When TiNi3 (space group Pmmn, #59) is calculated with LDA (remark: doubtful: it includes the strain energy of another functional's geometry), the energy relative to the P63/mmc structure is 61.02 meV/atom.
We ran RPA@r2SCAN on CaH2 (space group P4_2/mnm, #136) and found that its energy relative to the P63/mmc structure is 20.64 meV/atom.
When CaTl2Bi2 (space group I4/mmm, #139) is calculated with LDA (remark: doubtful: it includes the strain energy of another functional's geometry), the energy relative to the P63/mmc structure is -43.92 meV/atom.
We ran PET-MAD-S 1.6 (machine-learned potential) on ZnTe (space group P6_3/mmc, #194) (NiAs-type before relaxation) and found that its energy relative to the P63/mmc structure is 126.0 meV/atom.
We ran SevenNet-0 (machine-learned potential) on MoN (space group F-43m) and found that its energy relative to the P63/mmc structure is 272.9 meV/atom.
When HfSb (space group Fm-3m) is calculated with BEEF-vdW (remark: doubtful: it includes the strain energy of another functional's geometry), the energy relative to the P63/mmc structure is 124.7 meV/atom.
When Mn3Ga (space group Pmm2, #25) is calculated with LDA (remark: doubtful: it includes the strain energy of another functional's geometry), the energy relative to the P63/mmc structure is 106.8 meV/atom.
We ran RPA@r2SCAN on ordered ScAs0.5Sb0.5 (space group P4/mmm, #123) and found that its energy relative to the P63/mmc structure is 59.17 meV/atom.